Computed values

hybrid DFT (HSE06) predicts that Cu substituting for Si at the Σ5 (210)[001] symmetric tilt grain boundary in diamond-cubic Si (charge 0e, solute coverage 1/0.99 nm⁻²) (remark: not checked against measurements) has a solute segregation energy to the lowest-energy site from a substitutional site in bulk Si (negative if bound) of -0.97 eV.